Calculated properties

According to LAK on r2SCAN geometries, an In atom (bonded to 6 O; 2.65 Å from the defect) at interstitial H (charge -1; as a hydroxyl; nearest metals In at 2.3 Å, In at 2.5 Å, Zn at 2.5 Å, In at 2.6 Å and In at 2.8 Å) in amorphous In-Ga-Zn-O (In:Ga:Zn = 4:2:3) (remark: such values missed their lab check, which had only other elements; a learned potential made the glass; metals trap two of the electrons, and in HSE06 such forms are almost never as stable as charge +1) has a ¹¹⁵In quadrupolar coupling constant C_Q of -163 MHz. At the r2SCAN-D4/SMD//B3LYP-D4 level, the aqueous cleavage of the Si-O bond of Si(OSiH3)F2-OSiH3 (a cluster model of SiO2) by water (helped by NH4⁺) (3 extra explicit H2O, [etchant] = 1 M, associative pathway) (remark: this method missed its lab check) shows a free energy ΔG of the fourth reaction intermediate referenced to infinitely separated reactants (adduct, 25 °C) of 47.9 kJ mol⁻¹, a ΔG(TS4) vs. separated reactants (Si–O cleavage, 25 °C) of 52.2 kJ mol⁻¹ and a Gibbs energy ΔG of the post-reactive complex relative to the reactants at infinite separation (25 °C) of 30.4 kJ mol⁻¹. At the r2SCAN+rVV10 level, the reaction MoOCl4 → MoOCl3* + Cl* (opening one of the surface's Si-Si bonds) on Si(100)-2×1:H, with a single H on every dimer atom (A = 1.18 nm² per cell) (remark: not checked against measurements; the path was followed in a higher electronic state) shows a reaction energy before product desorption, relative to the separated reactants of -1.65 eV. According to harmonic transition-state theory on optB88-vdW//rev-vdW-DF2, the reaction I2* → 2 I* on Al/Ir-terminated IrAl(110) (remark: the same calculation in rev-vdW-DF2 missed its lab check on barriers; no saddle, as the path falls straight to the products; a reactant or product has no intact minimum) has a log10 of the site-normalized backward rate constant in s⁻¹ at unit coverages, 300 °C of -7.8. At the rev-vdW-DF2//r2SCAN+rVV10 level, the etch step (*Ge)2(*SiH)GeH + H2O2(g) → (*Ge)2GeH(OH) + *SiH(OH) (H2O2 breaking the Ge-Si dimer bond) on H-terminated Si0.5Ge0.5(100)-(2×1) surface with one H per dimer atom (surface area of 1.22 nm² per cell) (remark: not checked against measurements; one random arrangement of the alloy) shows a reaction energy ΔEr from the isolated reactants to the product of -4.44 eV. According to RPBE ΔSCF on r2SCAN+rVV10 geometries, a Si atom (in HISi; bonded to H and I, and to O and Ir of the surface) of reacted SiH2I2 (split into HISi (on Ir and O), OH (with O from the slab, with no bond to the surface) and I (on Ir)) on Ir(111) slab with a p(2×2) array of O adatoms in threefold fcc positions (¼ monolayer) (adsorbed at an areal density of 0.98/nm²) (remark: not checked against measurements; other products may be lower) has an EB(Si 2p3/2) + Φ(adsorbate-free surface) − EB(Si 2p3/2, Si bonded to 2 H and 2 I in SiH2I2 gas) of -2.01 eV. According to HSE06, Cl_i defect in amorphous In-Ga oxide, cation ratio In:Ga = 2:1 (where at net charge -1 it sits as a chloride ion forming a 2.33 Å Cl–Ga bond plus 2.64 Å and 2.92 Å Cl–In bonds, electron chemical potential at the CBM, referred to (1/2)Cl2) (remark: a learned potential made the glass; not checked against measurements; one site in one model; includes a lasting rearrangement of the glass) has a charged-state formation energy (q = -1) of -0.38 eV. At the HSE06 (partly with r2SCAN force constants) + T-matrix and Boltzmann transport level, P on Al's site in wurtzite AlN (space group P63mc) (neutral, 1e20 defects/cm³, averaged over directions) (remark: the same calculation in r2SCAN missed its lab check) shows a lattice thermal conductivity at 300 K with defect scattering from the mass difference only of 334 W/(m K) and a lattice thermal conductivity at 300 K with defect scattering from force-constant changes only of 140 W/(m K). At the LAK on r2SCAN geometries level, an O atom (bonded to 4 Zn; 3.25 Å from the defect) at an O vacancy (charge 0; the missing O was bonded to 1 In and 3 Zn; nearest metals In at 1.9 Å, Zn at 2.0 Å, Zn at 2.5 Å, Zn at 2.6 Å and Zn at 3.3 Å) in amorphous In-Zn oxide (In:Zn = 1:2) (remark: such values missed their lab check; a learned potential made the glass; the structure isn't a minimum in HSE06; includes a lasting rearrangement of the glass; the sign means little, as η is near 1) shows a C_Q(¹⁷O) of -2.38 MHz. According to harmonic transition-state theory on rev-vdW-DF2, the reaction AlH3(N(CH3)3)* → AlH2(N(CH3)3)* + H* on Al/Sc-terminated Al3Sc(111) precovered with 16.4 Al per nm² (in-plane cell area 1.16 nm²) (remark: this method missed its lab check on clean surfaces' barriers; the surface itself rearranges; the barrier may be too high, as the path starts above the reactants' lowest state; may be too fast, as any rise to the separated fragments isn't counted) has a log10 of the forward rate constant in s⁻¹ at 200 °C of 7.4, a log10 of the forward rate constant in s⁻¹ at 300 °C of 8.4 and a log10 of the forward rate constant in s⁻¹ at 400 °C of 9.0. At the GGA-PBEsol level, the (210) surface plane of tungsten disilicide (C11b structure, unreconstructed, vicinal to (110)) (remark: not checked against measurements) shows a surface energy per unit area of 2.76 J/m². At the GGA-PBEsol level, rutile TiO2 with 1 Mg for Ti and 1 O vacancy in 8 formula units (lowest arrangement found, (110) film clamped to the lattice of MoO2, space group P1, the ideal rutile cell's axes a ≤ b) (remark: not checked against measurements; for one orientation of the dopants; undoped rutile TiO2 comes out much too soft; includes local shifts around the defects) shows a mean polar displacement Δ_Ti along a of 0.019 Å, an average polar shift of Ti in the b direction of 0.023 Å and a site-averaged Ti polar displacement δc of 0.075 Å. According to r2SCAN on r2SCAN+rVV10 geometries, intact adsorbed TiF4 on α-cristobalite SiO2(101) with 4.9 single silanols per nm² (coverage 0.61 per nm²) has a ΔE_vac relative to the adsorbate-free surface of 0.44 eV. At the LAK ΔSCF on r2SCAN geometries level, an O atom (neighbours Zn at 1.99 Å (which has 4 O), In at 2.06 Å (4 O), In at 2.18 Å (5 O), In at 2.44 Å (5 O); 2.7 Å from the defect) at an O vacancy (charge 0; the missing O was bonded to 2 In and 1 Zn; nearest metals Zn at 1.6 Å, In at 1.9 Å, In at 2.3 Å, Zn at 2.7 Å and Zn at 3.1 Å) in a-InZnO (In:Zn = 1:3) (remark: not checked against measurements; a learned potential made the glass; it may ionize in a larger cell) shows a ΔBE(O 1s) relative to the O mean in the defect-free film of -0.19 eV. According to RPBE//r2SCAN+rVV10, the reaction CH3(g) + H* → CH4(g) (abstraction by a radical) at a surface N adatom on N-adatom 2×2 surface of GaN(0001), covered with H (A = 1.05 nm² per surface cell) (remark: r2SCAN+rVV10 missed its lab check on barriers; a higher saddle may lie on the way; an electron probably moves on adsorption; the barrier may be largely the molecule's release from another site; the surface has already gained unpaired spins) has an energy barrier measured from the adsorbed state of 0.83 eV. At the harmonic transition-state theory on RPBE//rev-vdW-DF2 level, the dissociation of adsorbed CH2ICH into adsorbed CH2CH and I on Mo(110) (remark: no saddle, as the path falls straight to the products; a reactant or product has no intact minimum) shows a log10 of the site-normalized backward rate constant in s⁻¹ at unit coverages, 300 °C of -11.6.